{"compound": "AlSe₂", "space_group": "P1", "system": "at the lattice parameters of GaSe₂", "method": "DD-r2SCANH", "theoretical band gap [eV]": 2.26}
{"compound": "SrBiO₃", "space_group": "P2₁/c", "method": "r2SCAN meta-GGA", "theoretical band gap [eV]": 0.69}
{"compound": "Sn₅Te₆", "space_group": "R3̄m", "method": "SCAN+rVV10", "theoretical band gap [eV]": 0.00}
{"compound": "Bi3SbS2Te4", "space_group": "R3m", "system": "-3.6% biaxial strain in the (0001) plane, other dimensions held", "method": "r2SCAN+rVV10", "theoretical band gap [eV]": 0.71}
{"compound": "C₃Si₇", "space_group": "Cm", "method": "SCAN", "theoretical band gap [eV]": 0.00}
{"compound": "GaInAl₂N₄", "space_group": "C2/m", "system": "uniaxial strain ∥ [001]: -1.5%", "method": "r2SCAN meta-GGA", "theoretical band gap [eV]": 2.70}
{"compound": "InP3N4", "space_group": "Cm", "method": "DFT (PBEsol)", "theoretical band gap [eV]": 0.00}
{"compound": "Hf3Au", "space_group": "P4/mmm", "method": "MN12-SX", "theoretical band gap [eV]": 0.00}